DFT results

Sn2Ge8S2Te7Se [Pm] | GGA-PBEsol | enthalpy of mixing ΔH_mix from the R3m end members SnGe₄SSe₄ and SnGe₄STe₄: 4.620 meV per atom